Simulation summary

r2SCAN+rVV10 run on MgSc2Te4 in R-3m, element: Te finished: surface tellurium vacancy formation energy = 3.55 eV
r2SCAN run on Ba₅Sn₂O₉ in C2/m finished: calculated density = 6.48 g/cm3, E_compound − E_competing phases = 27 meV atom⁻¹, cohesive energy E_c = 5.25 eV per atom
r2SCAN+rVV10 run on Sr₂Si₅N₈ in Pnma finished: average volume per atom = 12 Å3/atom
r2SCAN run on LiFe₂Al in I4/mmm finished: shear modulus G = 41 GPa, Young's modulus E = 108 GPa
r2SCAN+rVV10 run on LiCa₃MnMo₃O₁₆ in P4̄ finished: E_form = -2.4 eV per atom
r2SCAN+rVV10 run on CsSc5Hf2Te12 in C2/m finished: net magnetization = 0.0 μB per atom
HSE06 run on Ca₂Ga₂O₅ in Ima2 finished: computed minimum direct band gap = 4.03 eV, computed energy gap including spin-orbit interaction = 4.03 eV, calculated density = 4.57 g/cm3, E_compound − E_competing phases = 24 meV atom⁻¹
r2SCAN+rVV10 run on PoTe₂ in Pnnm finished: net magnetization = 0.0 μB per atom
r2SCAN run on CsGaOF₂ in Pbcm, (100) slab finished: surface energy = 0.2 J m-2
r2SCAN+U run on Ca8Cr7NbO32 in I222 finished: shear modulus G = 28 GPa, Young's modulus E = 76 GPa
r2SCAN run on Mn₄AlSi₃N₈ in P1 finished: shear modulus G = 87 GPa, Young's modulus E = 227 GPa
r2SCAN run on La₃CuO in Cmcm finished: E_form = -1.2 eV per atom
r2SCAN+rVV10 run on BaSrIr in F4̄3m finished: calculated density = 7.18 g/cm3, E_compound − E_competing phases = 121 meV atom⁻¹, cohesive energy E_c = 4.03 eV per atom, DOS(E_F) = 0.91 per eV per atom
optB86b-vdW run on SnO in Cmcm finished: net magnetization = 0.0 μB per atom
an optimally tuned hybrid (PBE-based) run on TlLaS2 in R-3m finished: optimally tuned α_SR = 26.3 %, spread Ω of the Wannier function used in the optimal tuning = 3.59 Å²
r2SCAN run on PbO₂ in Fm3̄m finished: calculated density = 10.56 g/cm3, cohesive energy E_c = 3.68 eV per atom, DOS(E_F) = 0.127 per eV per atom; vs expt.: PbO2 (plattnerite (tetragonal, C4), P42/mnm): density 9.643 g/cm³; PbO2 (tetragonal, P42/mnm): cohesive energy 3.3235 eV per atom (0 K)
HSE06 run on TiAs2O7 in C2/c finished: computed minimum direct band gap = 4.81 eV
r2SCAN+rVV10 run on TiSi₂N₄ in P3̄m1, (0001) slab finished: ionization potential = 6.2 eV
r2SCAN run on CaPb₂MgO₆ in R3̄ finished: E_form = -1.9 eV per atom
r2SCAN run on GdAl22O34 in P-1 finished: shear modulus G = 74 GPa, Young's modulus E = 193 GPa
r2SCAN (on a learned potential's structures, which DFT didn't relax again where its forces were small, with any size correction from that potential's own relaxations) run on HfO₂ in Pbca, ion: Cu, by: interstitial, directions: 1 finished: lowest energy barrier for long-range migration of interstitial Cu = 1.88 eV
r2SCAN run on Ta₄SbS in P4mm finished: net magnetization = 0.0 μB per atom
r2SCAN run on wurtzite CdO finished: calculated density = 6.57 g/cm3, cohesive energy E_c = 3.12 eV per atom; vs expt.: CdO (Fm-3m): cohesive energy 148 kcal/mol (six-coordinate structure); CdO (rock-salt, Fm-3m): density 8.15 g/cm³
r2SCAN run on Ac3Pd4H12 in Im-3m finished: bulk elastic modulus = 90 GPa